Computed values

crystal & symmetry & functional & remark & theoretical Eg [eV] \\
\hline
C₁₁H₁₅N₃O₃S & P1̄ & r²SCAN+rVV10 & - & 3.12 \\
CsBe2MoF8 & R-3 & HSE06 & - & 4.68 \\
VNiRu₂ & P4/mmm & r2SCAN & - & 0.00 \\
Li₃Y₃PaS₈ & R3̄m & HSE06 & - & 1.47 \\
CaAg₂SiS₄ & I222 & HSE06 & - & 1.47 \\
Cu₂HgF₄ & C2/c & HSE06 & - & 0.00 \\
Yb₂Co(SO₄)₂(TeO₃)₂ & P1̄ & HSE06 & - & 3.27 \\
Tl₆ICl₅ & C2/m & r²SCAN+rVV10 & - & 2.34 \\
Ba₃Ta₂S₇ & I4/mmm & HSE06 & - & 0.00 \\
Pr3OsI3 & P21/m & HSE06 & 4f levels left out & 0.40 \\
Sr2NiRuO6 & I4/m & HSE06 & - & 0.62 \\
Li₂SrSnSe₄ & I4̄2m & r²SCAN+rVV10 & - & 2.05 \\